Calculated properties

Compound & Space group & Case & expt. & Theory & Remark & Result \\
\hline
CoFe & Pm-3m & - & ordered moment 2.9 μB (for Fe) & PBEsol & doubtful: the cells may differ in a second way, such as a distortion that only some of them made, so their differences needn't come from the stated change & density of states within about 0.4 eV of the Fermi energy 0.751 states/eV per atom; spin polarization ratio near the Fermi energy -56.45 %; largest single-site spin moment (m_max) 2.668 μB; E − E(R-3m ordering) -106.2 meV per atom \\
Ti8C5 & R-3m & +1.5% biaxial strain in the (0001) plane & - & PBEsol & - & density of states within about 0.4 eV of the Fermi energy 0.495 states/eV per atom; strain energy per atom 7.059 meV per atom; mean in-plane stress σ∥ (positive = tensile) 6.088 GPa \\
Zr4TaNbMo2N8 & Fmm2 & +3% biaxial strain in the (001) plane, other dimensions held & - & PBE & - & density of states within about 0.4 eV of the Fermi energy 0.365 states/eV per atom \\
MoMnCdAl9 & P-6m2 & - & - & PBE+rVV10L & - & density of states within about 0.4 eV of the Fermi energy 0.490 states/eV per atom; spin polarization ratio near the Fermi energy -12.74 %; largest single-site spin moment (m_max) 1.288 μB \\
TaW3C2 & P63/mmc & -2.25% biaxial strain in the (10-10) plane & - & PBEsol & - & density of states within about 0.4 eV of the Fermi energy 0.667 states/eV per atom; strain energy per atom 17.40 meV per atom; mean in-plane stress σ∥ (positive = tensile) -8.944 GPa \\
VW2NbS8 & P3m1 & +0.75% biaxial strain in the (0001) plane & - & vdW-DF2 & doubtful: the average over energy may be far from the value at the Fermi level itself, and can even change the other way & density of states within about 0.4 eV of the Fermi energy 0.297 states/eV per atom; spin polarization ratio near the Fermi energy -14.69 % \\
GaAl2As3 & Cmcm & - & - & PBEsol & - & density of states within about 0.4 eV of the Fermi energy 0.366 states/eV per atom \\
AgSe & C2/c & - & - & PW91 & doubtful: it relaxed to a cell whose proportions differ from the given one's by over 8% & density of states within about 0.4 eV of the Fermi energy 0.396 states/eV per atom \\